Within r2SCAN+U, orthorhombic Lu₆CoV₅O₂₄ in F222 is found to have a bulk modulus of 148 GPa.